Simulation summary

- Sn diffusion along the (11-21)[1-100] symmetric tilt grain boundary in hcp Ru: DFT-r2SCAN (remark: this method missed its lab check) energy of the substitutional Sn above the most stable state of Sn there 0.00 eV, energy of the pair of substitutional Sn and a vacancy on Ru sites above the most stable state of Sn there 1.27 eV